Heusler Ni2ZrIn (Fm-3m); r2SCAN; superconducting gap: 0.42 meV; gap spread: 55 %; London penetration depth: 61 nm; coherence length: 110 nm; Sommerfeld coefficient with phonon enhancement: 12 mJ/(K² mol of formula units); states of both spins at Fermi level: 0.79 per eV per atom
Sr2FePtO6 (P21/c), at 600 K; r²SCAN+U; cubic forces at classical thermal displacements percent of harmonic: 23; four phonon percent of heat carrying phonons scattering: 24; tunnelling percent of conductivity: 37
BaY2Si3O10 (P21/m); r2SCAN (remark: without LO-TO splitting); highest zone-center phonon frequency: 1064 cm⁻¹
CuScZrS$_4$ (copper scandium zirconium sulfide) (No. 74); r2SCAN; volume: 20.2 Å³ per atom
GeSi2As3 (C2/m), electrons; HSE06 with spin–orbit coupling; Seebeck coefficient at 300 K (doping 1e+18 per cm³): -476 μV/K; Seebeck coefficient at 300 K (doping 1e+19 per cm³): -282 μV/K; Seebeck coefficient at 300 K (doping 1e+20 per cm³): -114 μV/K; Seebeck coefficient at 300 K (doping 1e+21 per cm³): -34 μV/K
ZnVO3F (P21/m), electrons; HSE06 with spin–orbit coupling; Seebeck coefficient at 600 K (doping 1e+18 per cm³): -805 μV/K; Seebeck coefficient at 600 K (doping 1e+19 per cm³): -606 μV/K; Seebeck coefficient at 600 K (doping 1e+20 per cm³): -409 μV/K; Seebeck coefficient at 600 K (doping 1e+21 per cm³): -222 μV/K
TlCuHfSe$_3$ (thallium copper hafnium selenide) (No. 63); HSE06 with spin–orbit coupling; undoped Seebeck coefficient (a, 600 K): -103 μV/K; undoped Seebeck coefficient (a, 900 K): -122 μV/K; undoped Seebeck coefficient (b, 600 K): -1027 μV/K; undoped Seebeck coefficient (b, 900 K): -693 μV/K; undoped Seebeck coefficient (c, 600 K): 839 μV/K; undoped Seebeck coefficient (c, 900 K): 627 μV/K
GaRhF$_6$ (gallium rhodium fluoride) (No. 148), hole carriers; r²SCAN with spin–orbit coupling (remark: The holes are so heavy that they may hop rather than move in bands, which the calculation assumes); Seebeck coefficient at 900 K (doping 1e+18 per cm³): 896 μV/K; Seebeck coefficient at 900 K (doping 1e+19 per cm³): 698 μV/K; Seebeck coefficient at 900 K (doping 1e+20 per cm³): 499 μV/K; Seebeck coefficient at 900 K (doping 1e+21 per cm³): 300 μV/K
K$_2$S$_3$ (potassium sulfide) (No. 36); r²SCAN+rVV10; rms displacement at 298 K (K, a): 0.155 Å; rms displacement at 298 K (K, b): 0.142 Å; rms displacement at 298 K (K, c): 0.155 Å; rms displacement at 298 K (S, a): 0.126 Å; rms displacement at 298 K (S, b): 0.145 Å; rms displacement at 298 K (S, c): 0.143 Å
Ba$_4$As$_2$S (No. 122), n-type conduction; r²SCAN with spin–orbit coupling; Seebeck coefficient at 900 K (doping 1e+18 per cm³): -655 μV/K; Seebeck coefficient at 900 K (doping 1e+19 per cm³): -458 μV/K; Seebeck coefficient at 900 K (doping 1e+20 per cm³): -265 μV/K; Seebeck coefficient at 900 K (doping 1e+21 per cm³): -105 μV/K
BaCrF$_5$ (barium chromium fluoride) (No. 19); r²SCAN+U; mean phonon frequency (Ba): 95 cm-1; mean phonon frequency (Cr): 345 cm-1; mean phonon frequency (F): 296 cm-1
Ru$_2$K$_4$OCl$_{10}$ (No. 139); r²SCAN+rVV10; nearest neighbours (Ru–O): 1.78 Å; nearest neighbours (Ru–Cl): 2.32 Å; nearest neighbours (K–Cl): 3.15 Å